Calculated properties

With r2SCAN, we obtain for zinc-blende SiC (3C, F-43m) with 3.12% Tl substitution on the C sublattice (1.5×10²¹ dopants/cm³) (periodic neutral impurities, r2SCAN lattice of the undoped host, spin-orbit coupling neglected) (remark: not checked against measurements) a calculated mean position of the minority-spin Tl p level in the band gap with respect to the valence band top of 1.86 eV, a calculated bottom of the minority-spin Tl p level in the gap above the valence band edge of 1.48 eV, a calculated maximum energy of the minority-spin Tl p-derived gap states above the VBM of 2.17 eV, a filling of the minority-spin thallium p level in the gap of 65 % and a share on Tl of the minority-spin Tl p level in the gap of 30 %.